surface obtained from bare amorphous HfO<sub>2</sub> by removing 10.0 O per nm² and filling the vacated sites with S, 1.20 nm² cell | r2SCAN+rVV10 (remark: a rebuilt layer, which a real surface needn't reach; one patch of a glass that a learned potential made; the slab may be too thin) | mean Bader charge (added S bonded to 2 Hf) -1.05 e | mean S-Hf bond length (added S bonded to 2 Hf) 2.425 Å